First-principles data

According to rev-vdW-DF2, a (100)-oriented surface of titanium dioxide(B) (d_slab = 11.8 Å) (remark: doubtful: it includes the strain energy of another functional's geometry) has a surface formation energy of 0.89 J/m2. As measured, TiO2 (rutile, P42/mnm) has a mean surface energy of 2.2 J/m² (calorimetry).
According to r²SCAN, WMo2AlN4(010) surface (Cm) (d_slab = 6.2 Å) (remark: doubtful: it includes the strain energy of another functional's geometry) has a surface formation energy of 1.27 J/m2.
According to PBE, YSc(11-20) surface (P-6m2) (d_slab = 10.3 Å) (remark: doubtful: it includes the strain energy of another functional's geometry) has a surface formation energy of 1.19 J/m2.
According to PBE, orthorhombic nickel germanide(010) surface (Pnma) (d_slab = 7.0 Å) has a surface formation energy of 1.42 J/m2.